{"formula": "melt-quenched amorphous O60Ga40", "case": "Ag_{i} defect", "xc": "DFT-HSE06", "remark": "this method failed its lab check; a learned potential made the glass; only 3 of 6 sites gave a value", "std. dev. of the +1/-1 charge transition level (above VBM, over sites) [eV]": 0.35}
{"formula": "amorphous Ti60Ta35Al5 oxide", "xc": "DFT-r2SCAN", "remark": "a learned potential made the glass", "static dielectric constant": 23.304}
{"formula": "melt-quenched amorphous (La2O3)0.333(ZrO2)0.533(HfO2)0.133", "xc": "r²SCAN+rVV10", "remark": "a learned potential made the glass", "ρ [g/cm³]": 6.26}
{"formula": "melt-quenched amorphous (Al2O3)0.575(ZrO2)0.425", "xc": "r²SCAN with HSE06's shift", "remark": "a learned potential made the glass", "calculated optical band gap (Tauc) [eV]": 5.504, "index of refraction at 633 nm": 1.862}
{"formula": "melt-quenched amorphous (In2O3)0.504(Al2O3)0.265(ZrO2)0.23", "xc": "r²SCAN+rVV10", "remark": "a learned potential made the glass", "harmonic specific heat at 100 K [J/g·K]": 0.177, "harmonic specific heat at 150 K [J/g·K]": 0.267, "harmonic specific heat at 200 K [J/g·K]": 0.339, "harmonic specific heat at 250 K [J/g·K]": 0.393, "harmonic specific heat at room temperature [J/g·K]": 0.433, "harmonic specific heat at 400 K [J/g·K]": 0.485}
{"formula": "melt-quenched amorphous Ge11Sb31Se25S33 (at.%)", "xc": "r²SCAN+rVV10", "remark": "a learned potential made the glass", "ρ [g/cm³]": 4.35}
{"formula": "melt-quenched amorphous (SiO2)0.857(La2O3)0.143", "xc": "r²SCAN+rVV10", "remark": "a learned potential made the glass", "harmonic specific heat at 100 K [J/g·K]": 0.220, "harmonic specific heat at 150 K [J/g·K]": 0.326, "harmonic specific heat at 200 K [J/g·K]": 0.411, "harmonic specific heat at 250 K [J/g·K]": 0.481, "harmonic specific heat at room temperature [J/g·K]": 0.538, "harmonic specific heat at 400 K [J/g·K]": 0.623}
{"formula": "amorphous La49Hf31Al20 oxide", "xc": "DFT-r2SCAN", "remark": "a learned potential made the glass", "static dielectric constant": 20.956}